Computed values

Calculations on a substrate-free HfO₂ film 8 cation layers thick, cut parallel to the (112) plane of the tetragonal P42/nmc crystal (orientation referred to a 3.6 Å × 3.6 Å × 5.2 Å cell, in-plane strain ε_xx = ε_yy = +3%, uncovered faces) with one-shot HSE06 on r²SCAN+rVV10 orbitals and geometries (remark: not checked against measurements; the film left that phase as it relaxed, and what it became depends on the search; the k-mesh can miss a band edge) yield an ionisation energy (mean of both faces) of 7.88 eV, an average electron affinity (EA) of the top and bottom surfaces of 1.63 eV and a calculated electronic band gap (counting any surface states) of 6.25 eV.
Calculations on an unsupported (-101) nanosheet comprising 7 cationic layers of m-Hf₀.₅Zr₀.₅O₂ (P21/c) (alternating Hf and Zr planes, bare surfaces) with one-shot HSE06 on r²SCAN+rVV10 orbitals and geometries (remark: not checked against measurements; the k-mesh can miss a band edge) yield an ionisation energy (mean of both faces) of 7.50 eV, an average electron affinity (EA) of the top and bottom surfaces of 1.80 eV and a calculated electronic band gap (counting any surface states) of 5.70 eV.
With r²SCAN+rVV10, we obtain for a free-standing (110) film of 8 cation layers cut from monoclinic (P21/c) ZrO2 (with 1 H2O taken up on each face per 39 Å² cell) (remark: the same calculation in HSE06 missed its lab check; sensitive to the arrangement of H; the k-mesh can miss a band edge) a depth of the bulk valence band maximum below the average of the two surface vacuum levels of 6.88 eV.